Calculated properties

CsC in Pnma, no. 62, P_C center (6-fold site), 1 out of 16 by r²SCAN+D3(BJ)-ATM -> substitutional energy 0.49 eV
Sc2SiGeO7 in P21 by PBEsol -> ΔHf -2.94 eV per atom
Sr4FeSbO8 in Cmmm, no. 65, V_O× center (next to 1 Fe), relative to the pure elements, supercell of 28 atoms by r2SCAN (remark: not the ground state) -> energy of formation 5.00 eV
Sr2CaI6, Te_I center (next to 2 Ca and 1 Sr) in a sheet, 1 out of 18 by r²SCAN+rVV10 -> valence band maximum below the vacuum level 6.27 eV
LaTiAlGe2 in I-4m2, no. 119, Al_La× center, supercell size: 25 atoms by rVV10 -> density of states within about 0.4 eV of the Fermi energy 0.694 states/eV per atom
ScMnGe in I4/mmm by r2SCAN (remark: doubtful) -> ΔHf -0.64 eV per atom
cubic perovskite BaNbO3 in Pm-3m, no. 221, Mn_Nb center, x_Mn = 12.5% by r²SCAN+rVV10 (remark: doubtful) -> total magnetization of the cell 3.401 μ_B
K4Au4SeS7 in Imm2, no. 44 by HSE06 -> energy relative to the composition-weighted average of KAuSe2 and KAuS2 in their P4/mbm forms 2.299 meV per atom
LuZnSn2, (100)-oriented slab, thickness ~8 Å, Sc replacing the outermost Lu atoms by HSE06 -> density of states within about 0.2 eV of the Fermi energy 0.458 states/eV per atom
NiCu2Sn4 in C2/m, no. 12 by MACE-MPA-0 (machine-learned potential) -> ΔHf -0.08 eV per atom
TiNb3Co8Al4 in Pm-3m, no. 221 by rSCAN -> density of states within about 0.4 eV of the Fermi energy 0.322 states/eV per atom, spin polarisation in the vicinity of the Fermi level 91.25 %, maximum atom-resolved spin moment 1.065 μ_B
Zr2Co2Au in P4/mbm, no. 127, V_Co× center, supercell size: 30 atoms by r2SCAN -> density of states within about 0.4 eV of the Fermi energy 0.850 states/eV per atom
Ba4Pd4LiAg3Zn4 in R3m by AM05 -> V/N 24.0 Å^3/atom
CdI2-type SiS2 in P-3m1, Mo substituting for Si, 1 in 9 by PET-OMat-S (machine-learned potential) (remark: doubtful: it includes the strain energy of another functional's geometry) -> substitutional energy 0.87 eV
Ca3Pd7Ag2 in C2/m, no. 12, V_Ca× center (16-fold site), supercell size: 36 atoms by HSE06 -> density of states within about 0.4 eV of the Fermi energy 0.314 states/eV per atom
Ge2Si in P-3m1, (10-10) surface, 10.3 Å film, hydrogen-capped by HSE06 -> EA 3.25 eV
Ba2Ir2Al7In in P2/m by r2SCAN -> V/N 22.3 Å^3/atom
(001) ScPdP surface in Pnma, no. 62, 3.7 Å thick film by r2SCAN -> valence band maximum below the vacuum level 3.95 eV
W3Si5C8 in Pm, no. 6, B_C center (site 7 of 8), 1 out of 16 by r2SCAN -> a-axis lattice constant 5.658 angstrom, unit cell dimension b 3.137 angstrom, length of lattice vector c 10.39 angstrom, mean dopant–neighbour distance over the 4 closest atoms 2.063 angstrom, change in cell volume per atom 1.441 %
YRhPtSi2 in I-4m2, neutral O interstitial, 25-atom cell by PBEsol -> density of states within about 0.4 eV of the Fermi energy 0.479 states/eV per atom
Ni6AuZn5 in P2/m, neutral Zn vacancy (next to 8 Ni and 4 Zn), 24-atom cell, from the pure elements by r2SCAN -> energy of formation 2.28 eV
Zr2VTe6, neutral Te vacancy (next to 2 V and 1 Zr) in a sheet, 27-atom cell, from the pure elements by MACE-MPA-0 (machine-learned potential) -> energy of formation 1.22 eV
HfTe5 in Cm, sheet, 2 layers by r²SCAN+D3(BJ) (remark: doubtful) -> EA 4.36 eV
PdCo3SiGe3 in Cm by PBEsol -> Debye characteristic temperature from elastic data 363.4 K
Nb5Mo in P4/mmm, no. 123 by HSE06 -> density of states within about 0.4 eV of the Fermi energy 1.013 states/eV per atom
MgHg2Zn3Te6 in P3m1, no. 156, In_Hg center (site 2 of 2), 1 out of 8 by PBEsol+D3 (remark: doubtful: it includes the strain energy of another functional's geometry) -> substitutional energy 0.24 eV
Y2ScAu2 in P4/mbm, (100) surface, 11.9 Å film by HSE06 -> work function Φ 3.23 eV
MgLaSn in I4/mmm by OFR2 -> density of states within about 0.2 eV of the Fermi energy 0.502 states/eV per atom
MnNiF6 in R-3, no. 148, Mn_Ni× center, supercell size: 32 atoms by DD-RSH-CAM -> computed HOMO-LUMO energy gap ΔEHL 2.418 eV, total magnetization of the cell 23 μ_B, maximum atom-resolved spin moment 4.305 μ_B
Cu2HgSiSe4 in I-42m, neutral Si-on-Cu antisite, 32-atom cell by r2SCAN -> average outward movement of the atoms coordinating the defect site 0.026 angstrom, largest displacement of a host atom 0.562 angstrom
BaHOBr in Pnma, (010) surface, 10.8 Å film by r2SCAN -> distance between the top and bottom atomic planes of the slab 11.25 angstrom, shortest interatomic distance 0.962 angstrom
(110) CrIr2Zn surface in P4/mmm, no. 123, 9.6 Å thick film by PET-OMat-S (machine-learned potential) -> surface formation energy 2.40 J/m^2